Formula, Case, Theory, Remark, Integrated spin magnetization in the atom's Voronoi volume [electrons]
Si, "nearest-neighbor Au_Si–N_Si pair, charge 0, spin 1, about C3v symmetry, nucleus: Si with 3 Si at 2.34 Å and 1 Au at 2.41 Å, 2.41 Å from the atom with the most spin, mean of 3 alike", PBEsol on HSE06 geometries, the ground state is unsure, 0.211